r²SCAN with HSE06 band edges run on monoclinic Ba₂B₄Se₁₃ (space group P2₁/c, #14), Cl dopant on a Se site (ClSe), site 4e at 0.46 0.23 0.94 finished: 0–0 transition energy for electron capture starting from charge state 0 = 1.37 eV, Franck–Condon shift for electron capture at charge 0 = 0.81 eV, mean energy of the phonons coupled to electron capture by a center of charge 0 = 25 meV, Huang–Rhys factor (lower bound) for electron capture in the 0 charge state = 32.9, classical barrier height Eb for radiationless electron capture at defect charge 0 = 0.10 eV, peak emission energy Eem for electron capture at charge 0 (if radiative) = 0.56 eV
DFT-r2SCAN run on Ba4SrF10 (space group I4/m), (312) surface, ending in Ba4SrF10 over Ba4SrF10, from the bulk band edges finished: electron affinity (EA) = -0.21 eV
DFT-r2SCAN run on chalcopyrite zinc tin nitride(101), terminated by a half layer of N over Zn, N and Sn finished: isotropic surface stress f (tensile positive) = 0.4 N/m
DFT-r2SCAN run on monoclinic Ag₂Au₃Ga₂(311̄) (space group C2/m, #12), terminated by AuGa over Ag finished: γ_surf = 0.66 J/m²
r²SCAN with HSE06 band edges run on Cu2GaAlO4 (space group P-3m1, No. 164), Ho incorporated on the Cu sublattice (remark: further charges may be stable) finished: number of unpaired spins in the +2 charge state (4f electrons not counted) = 0.00, number of unpaired spins in the +1 charge state (4f electrons not counted) = 1, number of unpaired spins in the 0 charge state (4f electrons not counted) = 0.00
DFT-HSE06 run on tetragonal Si₂BP(001) (space group I4̄2d, #122), terminated by BP over 2 Si, from the bulk band edges finished: electron affinity (EA) = 4.44 eV
r²SCAN+rVV10 with HSE06 band edges run on orthorhombic Sr₂YAlTe₅ (space group Cmc2₁, #36), Sr-on-Y antisite (SrY), in the growth that favours it most (remark: further charges may be stable) finished: defect formation energy at the valence band maximum (q = +1) = 1.75 eV, defect formation energy at the valence band maximum (q = 0) = 1.21 eV, defect formation energy at the valence band maximum (q = -1) = 1.39 eV
DFT-r2SCAN run on Co0.233Ru0.767Ga (space group Pm-3m), random alloy finished: average magnitude of the local Co spin moment (atomic spheres) = 0.85 μ_B, average magnitude of the local Ru spin moment (atomic spheres) = 0.07 μ_B
r²SCAN+rVV10 with HSE06 band edges run on triclinic In₃AsSe₆ (space group P1̄, #2), Mg dopant on an In site (MgIn), site 2i at 0.35 0.64 0.64 finished: trap level Et − Ev (0/-1) = 0.03 eV, trap depth Ec − Et (0/-1) = 1.38 eV
DFT-r2SCAN run on La4Pd10In21 (space group C2/m), (001) surface, ending in In over In and Pd and, on the other side, ending in 2 In over La finished: mean surface energy γ = 1.05 J/m², average isotropic surface stress (positive = tensile) = 1.7 N/m
r²SCAN with HSE06 band edges run on hexagonal yttrium scandate (YScO₃) (space group P6₃cm, #185), Cl dopant on an O site (ClO), site 6c at 0.36 0 0.44, in the growth that favours it most (remark: further charges may be stable) finished: ΔHf (EF = E_VBM + Eg/2) = -0.16 eV
DFT-HSE06 run on cubic Zr₃SnO₈(111) (space group P4̄3m, #215), terminated by 3 O over O, from the bulk band edges finished: VBM depth below vacuum = 7.97 eV